crystal  system  functional  remark  change in adsorption energy relative to the clean surface (positive = weaker binding) [eV]
MoBr₄ on Zn/Mo(110) at an Zn precoverage of 14.3 atoms/nm²  supercell area of 1.12 nm²  r²SCAN+rVV10//rev-vdW-DF2  the same calculation in rev-vdW-DF2 missed its lab check on clean surfaces; an adsorbed state may be short-lived; it may split as it lands  3.48